DFT results

* V2Co3 (I4/mmm, #139): r²SCAN+rVV10 (remark: doubtful: it includes the strain energy of another functional's geometry) energy of formation -0.04 eV/atom
* Zn4SSe3 (Pmmm, #47): SCAN+rVV10 (remark: doubtful: it includes the strain energy of another functional's geometry) energy of formation -0.50 eV/atom